Pt₄Zr₃ (R3̄), (112̄0) slab, terminated by Zr over Pt and, on the other side, terminated by 2 Pt over Zr / r²SCAN / mean E_surf 1.68 J/m2 / azimuthally averaged mean surface stress (tensile > 0) 1.7 N/m